Calculated properties

According to r2SCAN, In<sub>2</sub>AlP<sub>2</sub>As (#8) (keeping the In<sub>2</sub>GaP<sub>2</sub>As lattice) has a harmonic mean of the directional hole effective masses of 0.221 mₑ.
At the SCAN level, PbSbAsO<sub>6</sub> (#149) (keeping the BaSbAsO<sub>6</sub> lattice) shows a harmonic mean of the directional hole effective masses of 0.704 mₑ.
According to r2SCAN+D3(BJ)-ATM, C10Br8N2 (P21/c) (at 1 GPa) (remark: doubtful) has a harmonic mean of the directional hole effective masses of 3.063 mₑ.
At the TASK level, Li<sub>6</sub>UO<sub>6</sub> (#166) (+3% biaxial strain in (0001), no Poisson relaxation) (remark: doubtful) shows a harmonic mean of the directional hole effective masses of 2.576 mₑ.